Simulation summary

r²SCAN+rVV10 predicts that an antipolar Pbca Hf0.5Zr0.5O2 (201) slab in vacuum (8 cation layers) (indexing cell: 10.0 × 5.2 × 5.1 Å, cation order: alternating Hf/Zr planes, H2O coverage: 3 per 75 Å² cell on each face) (remark: not checked against measurements; sensitive to the arrangement of H) has a cation sublattice layer spacing L7–L8 (L1 at the face with the higher vacuum level E_vac) of 1.679 Å.